An O atom (bonded to 2 In and 2 Ga at 1.89 to 2.40 Å) in amorphous In-Ga-Zn-O (In:Ga:Zn = 2:3:1) (non-defective cell, melt-quench realization 6) was studied in LAK on r2SCAN geometries (remark: such values missed their lab check; a learned potential made the glass), where its quadrupole coupling C_Q of ¹⁷O equals 3.98 MHz.
Within r2SCAN meta-GGA, an O atom (bonded to 3 In and 1 Zn; 2.91 Å from the defect) at interstitial H (charge -1; as H on metal; nearest metals In at 1.9 Å, In at 2.0 Å, Zn at 2.9 Å, In at 3.1 Å and In at 3.1 Å) in a-In-Zn-O (cation ratio In:Zn = 2:1) (remark: such values missed their lab check; a learned potential made the glass; usually not the lowest form at this charge) is found to have a quadrupole coupling C_Q of ¹⁷O of -2.27 MHz and a field-gradient asymmetry η of 0.61.
An O atom (bonded to 4 In; 2.82 Å from the defect) at interstitial H (charge -1; as a hydroxyl; nearest metals In at 2.5 Å, In at 2.7 Å, In at 2.8 Å, In at 2.9 Å and In at 2.9 Å) in amorphous form of In2O3 was studied in HSE06 on r2SCAN geometries (remark: such values missed their lab check; a learned potential made the glass; it may ionize in a larger cell; metals trap two of the electrons, and in HSE06 such forms are almost never as stable as charge +1; includes a lasting rearrangement of the glass), where its quadrupole coupling C_Q of ¹⁷O equals -1.89 MHz.
Within LAK on r2SCAN geometries, an O atom (bonded to 1 In, 1 Ga and 1 Zn at 1.82 to 2.31 Å) in amorphous In-Ga-Zn-O (In:Ga:Zn = 3:2:1) (non-defective cell, melt-quench realization 5) (remark: such values missed their lab check; a learned potential made the glass) is found to have a quadrupole coupling C_Q of ¹⁷O of 3.82 MHz.
An O atom (bonded to 4 In; 2.67 Å from the defect) at interstitial H (charge -1; as H on metal; nearest metals Zn at 1.6 Å, In at 2.4 Å, Ga at 2.9 Å, In at 3.0 Å and In at 3.0 Å) in amorphous In-Ga-Zn-O (In:Ga:Zn = 4:1:1) was studied in HSE06 on r2SCAN geometries (remark: such values missed their lab check; a learned potential made the glass; usually not the lowest form at this charge), where its quadrupole coupling C_Q of ¹⁷O equals 2.52 MHz.
An O atom (bonded to 2 Ga and 1 Zn; 3.20 Å from the defect) at an O vacancy (charge +2; the missing O was bonded to 2 Ga and 1 Zn; nearest metals Zn at 2.6 Å, Zn at 3.0 Å, Ga at 3.1 Å, Ga at 3.2 Å and Ga at 3.6 Å) in a-Ga-Zn-O (cation ratio Ga:Zn = 2:1) was studied in HSE06 on r2SCAN geometries (remark: such values missed their lab check; a learned potential made the glass), where its quadrupole coupling C_Q of ¹⁷O equals 5.89 MHz.
An O atom (bonded to 2 Ga and 1 Zn; to 3 Ga and 1 Zn without the defect; 3.45 Å from the defect) at interstitial H (charge -1; as a hydroxyl; nearest metals Ga at 2.5 Å, Ga at 2.5 Å, Ga at 2.7 Å, Ga at 2.9 Å and Zn at 2.9 Å) in amorphous In-Ga-Zn oxide (In:Ga:Zn = 1:4:1) was studied in LAK on r2SCAN geometries (remark: such values missed their lab check; a learned potential made the glass; metals trap two of the electrons, and in HSE06 such forms are almost never as stable as charge +1; includes a lasting rearrangement of the glass), where its quadrupole coupling C_Q of ¹⁷O equals 3.97 MHz.
An O atom (bonded to 2 Ga and 1 Zn; to 2 Ga and 2 Zn without the defect; 3.34 Å from the defect) at an O vacancy with one H 2.2 Å away (charge -1; as H on metal; the missing O was bonded to 1 In and 3 Zn; the metals nearest to the vacant site are Zn at 1.5 Å, In at 1.9 Å, Zn at 2.4 Å, Zn at 2.5 Å and Zn at 3.7 Å) in amorphous In-Ga-Zn oxide (In:Ga:Zn = 2:1:2) was studied in r2SCAN meta-GGA (remark: such values missed their lab check; a learned potential made the glass; metals trap two of the electrons, and in HSE06 such forms are almost never as stable as charge +1; the sign means little, as η is near 1), where its quadrupole coupling C_Q of ¹⁷O equals -3.66 MHz and its field-gradient asymmetry η equals 0.95.
Within LAK on r2SCAN geometries, an O atom (bonded to 1 In and 2 Ga; 3.95 Å from the defect) at an O vacancy holding one H (charge -1; as H on metal; the missing O was bonded to 1 In and 2 Zn; nearest metals Zn at 1.8 Å, Zn at 2.0 Å, In at 2.1 Å, In at 3.3 Å and Ga at 3.4 Å) in amorphous In-Ga-Zn-O (In:Ga:Zn = 3:1:2) (remark: such values missed their lab check; a learned potential made the glass; it may ionize in a larger cell; metals trap two of the electrons, and in HSE06 such forms are almost never as stable as charge +1) is found to have a quadrupole coupling C_Q of ¹⁷O of 4.79 MHz.
An O atom (bonded to 1 Ga and 2 Zn at 1.82 to 1.94 Å) (the higher in coupling of 2 such) in amorphous Ga-Zn oxide (Ga:Zn = 1:1) (defect-free, quenched sample 5) was studied in r2SCAN with semicore states (remark: such values missed their lab check; a learned potential made the glass), where its quadrupole coupling C_Q of ¹⁷O equals 5.31 MHz.
An O atom (bonded to 3 In; 3.13 Å from the defect) at an O vacancy (charge +2; the missing O was bonded to 3 In; nearest metals In at 2.2 Å, In at 2.5 Å, In at 3.1 Å, Ga at 3.5 Å and In at 3.5 Å) in amorphous In-Ga-Zn-O (In:Ga:Zn = 3:1:1) was studied in HSE06 on r2SCAN geometries (remark: such values missed their lab check; a learned potential made the glass), where its quadrupole coupling C_Q of ¹⁷O equals 3.12 MHz.
Within r2SCAN meta-GGA, an O atom (bonded to 1 In and 3 Zn; 2.99 Å from the defect) at an O vacancy (charge 0; the missing O was bonded to 4 Zn; nearest metals Zn at 1.4 Å, Zn at 1.6 Å, Zn at 1.7 Å, Zn at 2.3 Å and Zn at 3.1 Å) in a-In-Zn-O (cation ratio In:Zn = 1:2) (remark: such values missed their lab check; a learned potential made the glass) is found to have a quadrupole coupling C_Q of ¹⁷O of 2.02 MHz and a field-gradient asymmetry η of 0.27.
An O atom (bonded to 3 Ga; 3.97 Å from the defect) at interstitial H (charge -1; as a hydroxyl; nearest metals Ga at 2.5 Å, Ga at 2.5 Å, Ga at 2.6 Å, Ga at 2.6 Å and Ga at 3.0 Å) in amorphous In-Ga oxide (In:Ga = 1:5) was studied in HSE06 on r2SCAN geometries (remark: such values missed their lab check; a learned potential made the glass; metals trap two of the electrons, and in HSE06 such forms are almost never as stable as charge +1), where its quadrupole coupling C_Q of ¹⁷O equals 6.83 MHz.
Within HSE06 on r2SCAN geometries, an O atom (bonded to 1 In, 1 Ga and 2 Zn; 3.18 Å from the defect) at an O vacancy (charge 0; the missing O was bonded to 2 Ga and 2 Zn; nearest metals Ga at 1.3 Å, Zn at 1.8 Å, Zn at 2.0 Å, Ga at 2.4 Å and Ga at 3.2 Å) in amorphous In-Ga-Zn oxide (In:Ga:Zn = 1:2:1) (remark: such values missed their lab check; a learned potential made the glass; includes a lasting rearrangement of the glass) is found to have a quadrupole coupling C_Q of ¹⁷O of 2.92 MHz.
Within LAK on r2SCAN geometries, an O atom (bonded to 4 Zn; 3.72 Å from the defect) at an O vacancy with one H 3.9 Å away (charge -1; as H on metal; the missing O was bonded to 1 Ga and 3 Zn; the metals nearest to the vacant site are Zn at 1.5 Å, Zn at 1.6 Å, Zn at 1.8 Å, Zn at 2.0 Å and Zn at 3.3 Å) in a-Ga-Zn-O (cation ratio Ga:Zn = 1:2) (remark: such values missed their lab check; a learned potential made the glass; metals trap two of the electrons, and in HSE06 such forms are almost never as stable as charge +1) is found to have a quadrupole coupling C_Q of ¹⁷O of -2.32 MHz.
Within LAK on r2SCAN geometries, an O atom (bonded to 2 In and 1 Ga; 1.60 Å from the defect) at interstitial H (charge -1; as a hydroxyl; nearest metals Ga at 2.3 Å, Ga at 2.5 Å, In at 2.5 Å, In at 3.2 Å and In at 3.2 Å) in a-In-Ga-O (cation ratio In:Ga = 1:1) (remark: such values missed their lab check; a learned potential made the glass; metals trap two of the electrons, and in HSE06 such forms are almost never as stable as charge +1; includes a lasting rearrangement of the glass; the sign means little, as η is near 1) is found to have a quadrupole coupling C_Q of ¹⁷O of -2.58 MHz.
An O atom (bonded to 3 In and 1 Zn; 3.29 Å from the defect) at interstitial H (charge +1; as a hydroxyl; nearest metals Zn at 2.5 Å, Zn at 2.5 Å, In at 2.6 Å, Zn at 2.9 Å and Zn at 2.9 Å) in a-In-Zn-O (cation ratio In:Zn = 1:1) was studied in HSE06 on r2SCAN geometries (remark: such values missed their lab check; a learned potential made the glass), where its quadrupole coupling C_Q of ¹⁷O equals 2.23 MHz.
Within r2SCAN meta-GGA, an O atom (bonded to 4 In; 3.04 Å from the defect) at an O vacancy with one H 2.8 Å away (charge -1; as H on metal; the missing O was bonded to 2 In and 1 Zn; the metals nearest to the vacant site are In at 1.8 Å, Zn at 1.9 Å, In at 2.5 Å, Zn at 2.7 Å and In at 3.6 Å) in a-In-Zn-O (cation ratio In:Zn = 5:1) (remark: such values missed their lab check; a learned potential made the glass; it may ionize in a larger cell; metals trap two of the electrons, and in HSE06 such forms are almost never as stable as charge +1) is found to have a quadrupole coupling C_Q of ¹⁷O of 4.02 MHz and a field-gradient asymmetry η of 0.58.
Within HSE06 on r2SCAN geometries, an O atom (bonded to 1 In, 1 Ga and 1 Zn; 3.28 Å from the defect) at an O vacancy holding one H (charge -1; as H on metal; the missing O was bonded to 1 In, 1 Ga and 2 Zn; nearest metals Zn at 1.9 Å, Zn at 2.0 Å, Ga at 2.0 Å, In at 2.2 Å and Zn at 2.8 Å) in amorphous In-Ga-Zn oxide (In:Ga:Zn = 1:3:6) (remark: such values missed their lab check; a learned potential made the glass; it may ionize in a larger cell; metals trap two of the electrons, and in HSE06 such forms are almost never as stable as charge +1) is found to have a quadrupole coupling C_Q of ¹⁷O of 5.02 MHz.
An O atom (bonded to 4 In; 3.43 Å from the defect) at an O vacancy (charge +2; the missing O was bonded to 3 In; nearest metals In at 2.4 Å, In at 2.6 Å, In at 2.8 Å, In at 2.8 Å and Ga at 2.9 Å) in a-In-Ga-O (cation ratio In:Ga = 3:1) was studied in LAK on r2SCAN geometries (remark: such values missed their lab check; a learned potential made the glass), where its quadrupole coupling C_Q of ¹⁷O equals -1.29 MHz.
Within HSE06 on r2SCAN geometries, an O atom (bonded to 2 In and 1 Ga; 3.51 Å from the defect) at an O vacancy with one H 3.6 Å away (charge -1; as H on metal; the missing O was bonded to 1 In, 2 Ga and 1 Zn; the metals nearest to the vacant site are Ga at 1.3 Å, In at 1.7 Å, Zn at 2.7 Å, Ga at 3.1 Å and Zn at 3.3 Å) in amorphous In-Ga-Zn-O (In:Ga:Zn = 2:1:3) (remark: such values missed their lab check; a learned potential made the glass; metals trap two of the electrons, and in HSE06 such forms are almost never as stable as charge +1) is found to have a quadrupole coupling C_Q of ¹⁷O of 4.60 MHz.
An O atom (bonded to 3 Zn; 3.38 Å from the defect) at an O vacancy with one H 2.4 Å away (charge -1; as H on metal; the missing O was bonded to 1 In, 1 Ga and 2 Zn; the metals nearest to the vacant site are Zn at 1.5 Å, Zn at 1.6 Å, In at 2.0 Å, Ga at 3.0 Å and Ga at 3.6 Å) in amorphous In-Ga-Zn-O (In:Ga:Zn = 1:1:2) was studied in r2SCAN meta-GGA (remark: such values missed their lab check; a learned potential made the glass; it may ionize in a larger cell; metals trap two of the electrons, and in HSE06 such forms are almost never as stable as charge +1; includes a lasting rearrangement of the glass), where its quadrupole coupling C_Q of ¹⁷O equals 4.65 MHz and its field-gradient asymmetry η equals 0.10.
Within r2SCAN meta-GGA, an O atom (bonded to 2 Ga and 1 Zn; 3.02 Å from the defect) at an O vacancy (charge 0; the missing O was bonded to 3 Ga; nearest metals Ga at 1.5 Å, Ga at 1.5 Å, Ga at 2.4 Å, Ga at 2.9 Å and Ga at 3.3 Å) in a-Ga-Zn-O (cation ratio Ga:Zn = 5:1) (remark: such values missed their lab check; a learned potential made the glass) is found to have a quadrupole coupling C_Q of ¹⁷O of 6.36 MHz and a field-gradient asymmetry η of 0.59.
Within HSE06 on r2SCAN geometries, an O atom (bonded to 2 In and 2 Zn; 3.71 Å from the defect) at interstitial H (charge -1; as a hydroxyl; nearest metals In at 2.3 Å, Zn at 2.5 Å, In at 2.5 Å, In at 2.7 Å and Zn at 3.0 Å) in amorphous In-Ga-Zn-O (In:Ga:Zn = 5:1:3) (remark: such values missed their lab check; a learned potential made the glass; metals trap two of the electrons, and in HSE06 such forms are almost never as stable as charge +1; includes a lasting rearrangement of the glass) is found to have a quadrupole coupling C_Q of ¹⁷O of 5.08 MHz.
An O atom (bonded to 3 In and 1 Ga; 2.75 Å from the defect) at an O vacancy with one H 2.3 Å away (charge -1; as H on metal; the missing O was bonded to 2 In and 2 Zn; the metals nearest to the vacant site are Zn at 1.6 Å, In at 1.8 Å, Zn at 1.9 Å, In at 2.3 Å and Ga at 3.4 Å) in amorphous InGaZnO4 (cooled at 270 K/ps) was studied in r2SCAN meta-GGA (remark: such values missed their lab check; a learned potential made the glass; it may ionize in a larger cell; metals trap two of the electrons, and in HSE06 such forms are almost never as stable as charge +1), where its quadrupole coupling C_Q of ¹⁷O equals 3.02 MHz and its field-gradient asymmetry η equals 0.43.
An O atom (bonded to 3 In; to 3 In and 1 Ga without the defect; 3.46 Å from the defect) at interstitial H (charge +1; as a hydroxyl; nearest metals In at 2.5 Å, In at 2.6 Å, In at 2.7 Å, In at 2.7 Å and Ga at 3.2 Å) in a-In-Ga-O (cation ratio In:Ga = 2:1) was studied in LAK on r2SCAN geometries (remark: such values missed their lab check; a learned potential made the glass), where its quadrupole coupling C_Q of ¹⁷O equals 3.26 MHz.
Within r2SCAN with semicore states, an O atom (bonded to 1 Ga and 2 Zn at 1.83 to 1.96 Å) in a-Ga-Zn-O (cation ratio Ga:Zn = 1:5) (non-defective cell, melt-quench realization 5) (remark: such values missed their lab check; a learned potential made the glass) is found to have a quadrupole coupling C_Q of ¹⁷O of 4.72 MHz.
Within r2SCAN meta-GGA, an O atom (bonded to 3 Ga; 3.01 Å from the defect) (the lower in coupling of 2 such) at an O vacancy holding one H (charge -1; as H on metal; the missing O was bonded to 3 Ga; nearest metals Ga at 1.7 Å, Ga at 1.7 Å, Ga at 2.0 Å, Ga at 3.3 Å and Ga at 3.3 Å) in amorphous form of Ga2O3 (remark: such values missed their lab check; a learned potential made the glass; metals trap two of the electrons) is found to have a quadrupole coupling C_Q of ¹⁷O of 5.74 MHz and a field-gradient asymmetry η of 0.26.
An O atom (bonded to 2 In and 2 Ga at 1.86 to 2.32 Å) in a-In-Ga-O (cation ratio In:Ga = 1:2) (non-defective cell, melt-quench realization 5) was studied in r2SCAN with semicore states (remark: such values missed their lab check; a learned potential made the glass), where its quadrupole coupling C_Q of ¹⁷O equals 2.07 MHz.
Within LAK on r2SCAN geometries, an O atom (bonded to 2 In and 2 Zn at 1.99 to 2.40 Å) in amorphous In-Ga-Zn-O (In:Ga:Zn = 1:1:4) (non-defective cell, melt-quench realization 6) (remark: such values missed their lab check; a learned potential made the glass) is found to have a quadrupole coupling C_Q of ¹⁷O of -2.33 MHz.
Within LAK on r2SCAN geometries, an O atom (bonded to 1 In, 1 Ga and 1 Zn; 3.26 Å from the defect) at interstitial H (charge +1; as a hydroxyl; nearest metals Ga at 2.3 Å, Zn at 2.4 Å, Zn at 2.5 Å, Zn at 2.7 Å and Ga at 2.9 Å) in amorphous In-Ga-Zn-O (In:Ga:Zn = 1:3:2) (remark: such values missed their lab check; a learned potential made the glass; includes a lasting rearrangement of the glass) is found to have a quadrupole coupling C_Q of ¹⁷O of 5.98 MHz.
Within LAK on r2SCAN geometries, an O atom (bonded to 4 Zn; 3.19 Å from the defect) at interstitial H (charge -1; as a hydroxyl; nearest metals Zn at 2.4 Å, Zn at 2.6 Å, Zn at 2.7 Å, Zn at 2.9 Å and Zn at 3.0 Å) in amorphous In-Zn oxide (In:Zn = 1:5) (remark: such values missed their lab check; a learned potential made the glass; it may ionize in a larger cell; metals trap two of the electrons, and in HSE06 such forms are almost never as stable as charge +1) is found to have a quadrupole coupling C_Q of ¹⁷O of 1.70 MHz.